First-principles data

Formula	Case	Functional	eQV_zz/h for ³⁵Cl [MHz]	N↑ − N↓ in the atom's Voronoi cell [electrons]
α-Al2O3	Cl dopant on an O site next to a Zr dopant on an Al site, charge +1, spin 1/2, about C1 symmetry, nucleus: Cl with 3 Al at 2.13 to 2.27 Å and 1 Zr at 2.39 Å, part of the defect, 2.39 Å from the atom with the most spin	PBEsol on HSE06 geometries	14.4	0.056